Computed values

MnB [Cmcm], (010) surface; r2SCAN meta-GGA; work function Φ: 3.7 eV
CuZn₂InSe₄ [No. 121]; HSE06 with spin-orbit coupling, on the junction's k-mesh; calculated band gap of the junction material with spin-orbit coupling: 1.34 eV
Ag2HgSiTeS3 [Cm]; r2SCAN meta-GGA; heat of formation: -0.3 eV/atom
ordered MoTe₀.₅Se₁.₅ [No. 57]; r²SCAN+rVV10; cell volume per atom: 22 Å3/atom
Ca₂TiWO₆ [No. 14]; HSE06, on the structure from r²SCAN+U+rVV10; ε_inf: 7.96
Ag₂HgSiSeS₃ [No. 8]; HSE06 hybrid DFT; calculated minimum direct energy gap: 1.54 eV; mass density: 5.50 g/cm3; ΔE vs. competing phases: 26 meV atom⁻¹
NaZnGe [Imm2]; r2SCAN meta-GGA; mass density: 4.61 g/cm3; ΔE vs. competing phases: 21 meV atom⁻¹; cohesive energy per atom: 2.29 eV/atom; N(E_F): 0.26 per eV per atom
VSCl [No. 12]; r²SCAN+rVV10; G: 20 GPa; E-modulus: 51 GPa
Li₄Ni(AsO₄)₂ [No. 14]; r²SCAN+U (remark: the magnetic order is undecided); total magnetic moment per atom: 0.1 μ_B/atom
Ba₃ZnO₄ [No. 167]; HSE06 hybrid DFT (remark: without LO-TO splitting); highest Γ-point phonon frequency: 582 cm^-1
Ta4Mo [I4/m]; r2SCAN meta-GGA; G: 72 GPa; E-modulus: 194 GPa
diantimony trisulfide [No. 227]; HSE06+D3; heat of formation: -0.1 eV/atom [lab value: Sb2S3 (amorphous): formation enthalpy -147 kJ/mol (298 K)]
SrCa₂O₃ [No. 164], temperature: 300; HSE06 hybrid DFT; lattice thermal conductivity along the most conductive direction at 300 K from the Boltzmann transport equation with HSE06: 9.15 W m⁻¹ K⁻¹; Tr(κ_L)/3 of the isotope-pure crystal at 300 K from the phonon Boltzmann equation with HSE06: 8.76 W m⁻¹ K⁻¹; fractional four-phonon scattering rate Γ_4/Γ_tot of heat-carrying phonons at 300 K from the HSE06 Boltzmann transport equation (BTE): 6.9 %; phonon mean free path at 50% cumulative lattice thermal conductivity at 300 K (BTE, HSE06): 29.2 nm; κ_lat (a axis, 300 K, HSE06 BTE): 9.15 W m⁻¹ K⁻¹; HSE06 phonon thermal conductivity in the b direction at 300 K from Boltzmann transport theory: 9.15 W m⁻¹ K⁻¹
Ba₃Sc₂O₆ [No. 139]; strained cells' levels (r²SCAN, without spin-orbit coupling); deformation potential constant for holes: 2.7 eV
ilmenite-type MgSnO3 [R-3]; r²SCAN+rVV10; maximum directional lattice thermal conductivity at 300 K from the Boltzmann transport equation with r2SCAN: 15.05 W m⁻¹ K⁻¹
MnFeCl4 [R-3m]; r²SCAN+U+rVV10 (remark: the magnetic order is undecided); largest local moment: 4.49 Bohr magnetons; volume magnetization μ_0M: 0.09 T; energy of the lowest non-ferromagnetic order relative to the ferromagnetic state: -1 meV per magnetic atom
Mg₃Te₂Se [No. 9]; DD-RSH-CAM with spin-orbit coupling; calculated bandgap difference (lowest direct − fundamental, DD-RSH-CAM): 0.00 eV
V3P [P42/n], (120) surface; r2SCAN meta-GGA; surface energy σ: 2.5 J/m²
Ni₂FeSbO₆ [No. 146]; r²SCAN+U; K_0: 189 GPa
BeSiSbP [Cc]; Boltzmann equation in r²SCAN; proportion of κ_L due to wave-like phonon tunnelling at 300 K (Boltzmann equation, r2SCAN): 0.06 %; lattice thermal conductivity anisotropy ratio κ_max/κ_min at 300 K (BTE, r2SCAN): 1.10; smallest eigenvalue of the κ_L tensor at 300 K (r2SCAN-BTE): 45.66 W m⁻¹ K⁻¹; r2SCAN BTE mode-averaged phonon linewidth normalized by frequency at 300 K: 0.30 %; lattice thermal conductivity (κ_xx + κ_yy + κ_zz)/3 at 300 K (r2SCAN, BTE): 47.56 W m⁻¹ K⁻¹; mean phonon thermal conductivity κ_ph at 300 K and 20 nm grain size calculated with the r2SCAN functional: 4.32 W m⁻¹ K⁻¹
Ba2HoNbO6 [Fm-3m]; HSE06 hybrid DFT (remark: 4f levels left out); calculated minimum direct energy gap: 4.49 eV
Cu₃Te₂S [No. 63]; r2SCAN meta-GGA (remark: without scattering by electrons; metallic, and in good metals electrons carry most of the heat; the lattice part leaves out scattering by electrons, so may be too high); aa component of the lattice thermal conductivity tensor at 300 K (BTE with r2SCAN force constants): 2.88 W m⁻¹ K⁻¹; lattice thermal conductivity along the b axis at 300 K (BTE, r2SCAN): 2.86 W m⁻¹ K⁻¹; phonon thermal conductivity along the c axis at 300 K from r2SCAN Boltzmann transport calculations: 1.42 W m⁻¹ K⁻¹; κ_L (avg., isotopically pure, 300 K, r2SCAN-BTE): 2.40 W m⁻¹ K⁻¹; maximum directional lattice thermal conductivity at 300 K from the Boltzmann transport equation with r2SCAN: 2.88 W m⁻¹ K⁻¹
Li₂CdTiO₄ [No. 13]; r²SCANh; heat of formation: -2.4 eV/atom
Ag₂MgSiSeS₃ [No. 8], temperature: 300; Boltzmann equation in the hybrid HSE06; mean phonon thermal conductivity at 300 K from Boltzmann transport with the HSE06 hybrid functional: 1.28 W m⁻¹ K⁻¹; lowest directional lattice thermal conductivity at 300 K from the Boltzmann transport equation with HSE06: 1.08 W m⁻¹ K⁻¹; κ_L anisotropy (max/min) at 300 K from the HSE06 phonon BTE: 1.43; HSE06 mean relative line width of the phonon modes at 300 K from the Peierls-Boltzmann equation: 4.24 %; relative coherence contribution to the lattice thermal conductivity at 300 K (BTE, HSE06): 11.96 %
Cu₂ZnIn₂S₅ [No. 20]; HSE06 hybrid DFT; total magnetic moment per atom: 0.0 μ_B/atom
Ni₅Zn₂Sb [No. 139]; r2SCAN meta-GGA; G: 70 GPa; E-modulus: 186 GPa
Hf₄Zr₄N₅ [No. 25]; r2SCAN meta-GGA; K_0: 202 GPa
K2NaInP2 [Ibam]; HSE06 hybrid DFT; heat of formation: -0.5 eV/atom
RbAu3Al4 [P4/mmm], (001) surface; r2SCAN meta-GGA; surface energy σ: 0.4 J/m²
MnIrCl₆ [No. 5]; r2SCAN meta-GGA; cell volume per atom: 24 Å3/atom
Ra₂Mn(OH)₆ [No. 14]; r²SCAN+U, with HSE06's ε∞; wavenumber of the highest vibrational mode at the Brillouin zone center with TO–LO splitting: 3730 cm^-1; Δn(0): 0.63
hexagonal barium cobaltate; r2SCAN meta-GGA; heat of formation: -2.1 eV/atom